[DFT (PBEsol)] Al12RuFe3 in #38: energy of mixing from FeAl3 and RuAl3 in the P42/mnm structure = 3.637 meV/atom